First-principles data

According to HSE06 on r2SCAN geometries, an O atom (bonded to 2 In and 1 Ga; 3.44 Å from the defect) at an O vacancy (charge 0; the missing O was bonded to 1 In and 2 Ga; nearest metals Ga at 1.7 Å, In at 1.9 Å, Ga at 2.4 Å, In at 3.3 Å and Ga at 3.4 Å) in a-InGaZnO4 model prepared by cooling at 3 K/ps (remark: such values missed their lab check; a learned potential made the glass; the sign means little, as η is near 1) has a ¹⁷O quadrupolar coupling constant C_Q of 4.52 MHz.